First-principles data

With r²SCAN, we obtain for cesium iodate (CsIO₃) in R3m (biaxial ε_∥ = -2.4%, (0001) plane) (remark: doubtful: two programs disagree under PBEsol) a m_e* of 0.56 m0.
Calculations on C₆H₂B₂Cl₂S₄ in P1̄ (2 GPa) with PBEsol+D3(BJ) yield a m_e* of 1.44 m0.